## In6Ga2Te7S in Amm2, -2% uniaxial strain along [100]
r²SCAN results
lattice constant a: 6.782 Å
lattice constant b: 12.09 Å
lattice constant c: 12.12 Å
density: 5.864 g/cm³
mean distance to the nearest neighbour: 2.816 Å
shortest distance from S to its first shell of neighbours: 2.492 Å

## SnGeSi in No. 12, +1% isotropic strain within the (001) plane
SevenNet-l3i5 (machine-learned potential) results
energy relative to the unstrained cell: 1.408 meV/atom
mean in-plane stress, positive in tension: 0.875 GPa

## MgHfTa2O8 in P2
PBE results
mean electron effective mass: 1.25 electron masses

## KFe2S6 in No. 227, at a pressure of 2 GPa
PBE results
remark: not the ground state
lattice constant a: 11.26 Å
density: 3.194 g/cm³
mean distance to the nearest neighbour: 2.350 Å
shortest distance from Fe to its first shell of neighbours: 2.246 Å
longest distance from Fe to its first shell of neighbours: 2.246 Å
change in volume: -4.455 %